First-principles data

DFT (r2SCAN) predicts that Y2Co7 (space group R-3m) has a nearest-neighbour Co–Co distance of 2.36 Å and a shortest Y–Co distance of 2.90 Å.
r2SCAN+rVV10 gives C4H3BF2LiNO4 (space group Pnma) a shortest C–H distance of 1.09 Å, a shortest C–N distance of 1.15 Å, a shortest C–O distance of 1.22 Å, a shortest B–F distance of 1.37 Å and a shortest Li–O distance of 1.98 Å.
DFT (r2SCAN) predicts that DyGa3 (space group P63/mmc) has a nearest-neighbour Ga–Ga distance of 2.63 Å and a shortest Dy–Ga distance of 2.97 Å.
r2SCAN+rVV10 gives Bi10Ca11 (space group I4/mmm) a shortest Ca–Bi distance of 3.01 Å and a nearest-neighbour Bi–Bi distance of 3.14 Å.
r2SCAN+rVV10 predicts that Rb4ScNp3S8 (space group R-3m) has a shortest Sc–S distance of 2.67 Å, a shortest Np–S distance of 2.80 Å and a shortest Rb–S distance of 3.29 Å.
r2SCAN+rVV10 gives C28H20N6 (space group P-1) a shortest C–H distance of 1.08 Å, a shortest C–N distance of 1.15 Å and a nearest-neighbour C–C distance of 1.39 Å.
DFT (r2SCAN) predicts that Ga2Ni3La (space group P6/mmm) has a shortest Ni–Ga distance of 2.45 Å, a nearest-neighbour Ni–Ni distance of 2.53 Å, a shortest La–Ni distance of 2.80 Å and a shortest La–Ga distance of 3.10 Å.
DFT (r2SCAN) predicts that FrK5F6 (space group C2/m) has a shortest K–F distance of 2.56 Å and a shortest Fr–F distance of 2.92 Å.
DFT (r2SCAN) gives Zn3IrZr4 (space group Pmmm) a shortest Zr–Ir distance of 2.82 Å and a shortest Zr–Zn distance of 2.83 Å.
DFT (r2SCAN) gives Rb3B12H12I (space group R-3m) a shortest B–H distance of 1.20 Å, a shortest Rb–H distance of 3.03 Å and a shortest H–I distance of 3.45 Å.
DFT (r2SCAN) predicts that Ag8In3 (space group C2/m) has a shortest Ag–In distance of 2.93 Å and a nearest-neighbour Ag–Ag distance of 2.94 Å.
DFT (r2SCAN) predicts that IrRhWV (space group I-4m2) has a shortest V–Ir distance of 2.71 Å, a shortest V–Rh distance of 2.71 Å and a shortest W–Rh distance of 2.71 Å.
DFT (r2SCAN) predicts that Rh3Fe2Si (space group Cmmm) has a shortest Rh–Si distance of 2.48 Å and a shortest Fe–Rh distance of 2.52 Å.
DFT (r2SCAN) predicts that Co6NbTi5 (space group Immm) has a shortest Ti–Co distance of 2.57 Å and a shortest Nb–Co distance of 2.63 Å.
r2SCAN+rVV10 predicts that LiCu5Br6 (space group P3m1) has a shortest Li–Br distance of 2.40 Å and a shortest Cu–Br distance of 2.43 Å.
r2SCAN+rVV10 predicts that Bi2Cs3I3Cl6 (space group P-3m1) has a shortest Bi–Cl distance of 2.58 Å, a shortest Bi–I distance of 3.16 Å, a shortest Cs–Cl distance of 3.66 Å and a shortest Cs–I distance of 4.05 Å.